Simulation summary

Crystal	Space group	Case	Functional	Result
AgSbH5F	I4mm	-	SevenNet-0 (machine-learned potential)	volume 13 Å³/atom
SrRhCoSi2	I-4m2	Ni-for-Si substitution (Ni_Si), site fraction 1/10	DFT-PBEsol	density of states within about 0.4 eV of the Fermi level 0.542 states/eV per atom